Simulation summary

crystal, space group, case, theory, remark, VBM depth below vacuum [eV]
O20 Sn7 Ti3 (110), Cmmm, "top layer 5 O, then TiSn4, from the bulk band edges", r²SCAN, -, 8.18
Hf3 N4 (100), C2/m, "top layer half a plane of Hf, then N, from the bulk band edges", HSE06, -, 2.65
Cr1 Cs2 O4 (101), Pnma, "top layer O, then O, from the bulk band edges", r²SCAN, -, 6.60
Mn(H2PO4)2·2H2O (100), P21/c, "top layer half a plane of O, then H, from the bulk band edges", HSE06, -, 7.89
Co1 H2 O2 (100), C2/m, "top layer OH, then Co, from the bulk band edges", r²SCAN+U+rVV10, -, 4.13
Cu2In2Te3S, C2, "(110) surface, ending in Cu over Te, from the bulk band edges", HSE06, -, 5.37
Cu1 Ho1 S2 (001), Pnma, "top layer Cu, then half a plane of S and 2 Ho, from the bulk band edges", r²SCAN, 4f levels left out, 5.50
Mn1 O4 Ti2 (110), I41/a, "top layer O, then Ti2O2, from the bulk band edges", HSE06, -, 4.11
Ba4 O6 Pt1 (01-12), R-3c, "top layer half a plane of Ba, then O, from the bulk band edges", r²SCAN, "The ionisation energy lies outside the usual range, so it may be wrong", 1.45
C12H8Hg2I4N6 (100), P-1, "top layer I, then H, CH, CH, C, N and Hg, from the bulk band edges", HSE06, -, 6.74
Cl1 Gd1 Mo1 O4 (100), C2/m, "top layer O, then Cl and Mo, from the bulk band edges", r²SCAN, -, 9.03
Al1 Bi3 O6 (110), Cmc21, "top layer O, then Bi, O and Al, from the bulk band edges", r²SCAN, -, 5.75